{"formula": "pyrochlore-type scandium pyrosilicate", "case": "holes", "xc": "r2SCAN with spin–orbit coupling", "maximum PF/τ at 300 K [×10¹⁰ W/(m K² s)]": 39, "maximum PF/τ at 600 K [×10¹⁰ W/(m K² s)]": 60, "maximum PF/τ at 900 K [×10¹⁰ W/(m K² s)]": 66}
{"formula": "Cu7Si", "sg": "Fm-3m, No. 225", "xc": "DFT-r2SCAN", "mean on-site interatomic force constant (IFC) for Cu [N/m]": 116, "mean on-site interatomic force constant (IFC) for Si [N/m]": 103}